DFT results

Task: estimate the r²SCAN result for the Te_{Se}⁰ defect in a sheet of Te₂As₂Se (60-atom supercell, referenced to the pure elements).
Answer: energy of formation 0.41 eV

Q: What does PBEsol give for a neutral As vacancy (site 2 of 3) in Zr2CuAs4 [P-4m2] (28-atom cell, from the pure elements) (remark: doubtful)?
A: The energy of formation is 0.51 eV.

Q: What does LDA give for the V_{Pb}⁰ defect (site 2 of 4) in Pb₄Sn₂S₃Se₃ [Pmm2] (24-atom supercell, referenced to the pure elements)?
A: The energy of formation is 1.81 eV.

Task: estimate the LDA result for the V_{Pd}⁰ defect (next to 2 In, 8 Pd and 2 W) in WPd₆In [P4/mmm] (32-atom supercell, referenced to the pure elements) (remark: doubtful: it includes the strain energy of another functional's geometry).
Answer: energy of formation 2.43 eV

Task: estimate the HSE06+D3(BJ) result for a neutral Ga vacancy (site 8 of 8) in Ga8Te3Se3S2 [Cm] (32-atom cell, from the pure elements) (remark: doubtful: it includes the strain energy of another functional's geometry).
Answer: energy of formation 2.93 eV

Task: estimate the LDA result for the V_{Zn}⁰ defect (site 2 of 3) in BaPtZn₄ [Pmma] (24-atom supercell, referenced to the pure elements) (remark: doubtful: it includes the strain energy of another functional's geometry).
Answer: energy of formation 1.10 eV

Q: What does HSE06 give for the Oᵢ⁰ defect in Sc₃In₃Al₂N₈ [P3m1] (32-atom supercell, referenced to the pure elements)?
A: The energy of formation is 0.44 eV.

Task: estimate the MACE-MPA-0 (machine-learned potential) result for the V_{Si}⁰ defect (site 3 of 4) in Si₂CGe [Pmc2₁] (32-atom supercell, referenced to the pure elements) (remark: doubtful: it relaxed to a cell whose proportions differ from the given one's by over 8%).
Answer: energy of formation 1.40 eV

Q: What does PBEsol give for the V_{In}⁰ defect (site 2 of 4) in In₇AlSb₈ [Amm2] (32-atom supercell, referenced to the pure elements)?
A: The energy of formation is 2.09 eV.

Task: estimate the rMS-RPBEl result for the Y_{Pt}⁰ defect (5-fold site) in Y₂Pt₃AgGe₄ [P4̄m2] (30-atom supercell, referenced to the pure elements) (remark: doubtful: it includes the strain energy of another functional's geometry).
Answer: energy of formation 3.36 eV

Task: estimate the PBEsol result for the V_{Sc}⁰ defect (site 3 of 3) in Sc₅AlN₆ [Pmmm] (48-atom supercell, referenced to the pure elements).
Answer: energy of formation 9.54 eV

Task: estimate the PBEsol result for the Pd_{Nb}⁰ defect (8-fold site) in Nb₈Pd [I4/mmm] (27-atom cell, Pd-rich growth conditions).
Answer: energy of formation -0.32 eV